According to r2SCAN+rVV10, the reaction O-WF5* + H2S → O-WF4(SH)* + HF (co-reactant's ligand exchange; following O-H* + WF6 → O-WF5* + HF; the grafted W is bonded to one O of the surface) on OH-terminated α-cristobalite SiO2(101) with 4.9 OH nm⁻² as single silanols (1.63 nm² supercell) (remark: this method missed its lab check on barriers; a higher saddle may lie on the way) has a forward barrier from the adsorbed state of 0.95 eV, a saddle-point energy relative to the reactant asymptote of 0.53 eV, a reverse barrier from the adsorbed products of 0.39 eV and an overall activation energy (maximum energy increase from any state to any later state, including desorption) of 1.09 eV.
According to RPBE//r2SCAN+rVV10, the reaction I* + H* → HI(g) (recombinative desorption) at two neighbouring top atoms (Ge-I and Ge-H) on otherwise H-covered Si(111) (1.15 nm² cell) (remark: r2SCAN+rVV10 missed its lab check on barriers; no saddle was found) has an energy barrier of 2.22 eV.
At the rev-vdW-DF2//r2SCAN+rVV10 level, the etch step (*Si)3Si(CH3) + H2O(g) → (*Si)2Si(CH3)(OH) + *SiH (H2O breaking the Si-Si back bond) on Si(111), with one H on each top Si atom (1.15 nm² cell) (remark: r2SCAN+rVV10 missed its lab check on barriers) shows a forward barrier from the adsorbed state of 2.02 eV, a saddle-point energy relative to the separated-reactant asymptote of 1.90 eV and a reverse barrier of 1.59 eV.
At the rev-vdW-DF2//r2SCAN+rVV10 level, the ligand transfer O* + NbCl5 → O-NbCl4* + Cl*, which hands Cl to a top Y atom (originally bonded to 5 O) on adsorbate-free Y2O3(111) (bixbyite) (1.94 nm² surface cell) (remark: not checked against measurements; a higher saddle may lie on the way; the ligand ends on another atom) shows an activation energy Ea, referenced to the adsorbed state of 1.57 eV, a saddle-point energy relative to the separated reactants of -2.07 eV and a reverse barrier of 1.79 eV.